SrScGa4 (space group No. 191) by r2SCAN meta-GGA -> elastic constant (C11) 156 GPa, elastic constant (C12) 47.6 GPa, elastic constant (C13) 20.7 GPa, elastic constant (C33) 99.2 GPa, elastic constant (C44) 34.4 GPa
C6H4ClCu2N5 (space group No. 9) by r2SCAN+rVV10 -> elastic constant (C11) 222 GPa, elastic constant (C12) 22.4 GPa, elastic constant (C13) 27.4 GPa, elastic constant (C22) 30.0 GPa, elastic constant (C23) 12.2 GPa, elastic constant (C33) 93.6 GPa